{"compound": "tetragonal SnSrK2S4", "space_group": "I-42m, tetragonal", "method": "r2SCAN+D3(BJ)", "static dielectric constant": 8.9}
{"compound": "trigonal SnMoScN", "space_group": "P-3m1, trigonal", "method": "r²SCAN", "heat of formation [eV per atom]": -0.73}